Computed values

10 µm of 2H-GaN, doped to 7e15 cm⁻³
functional: PBE bands corrected to HSE06 with PBE electron-phonon scattering, in energy-diffusion and device equations
electrical breakdown voltage: 1320 V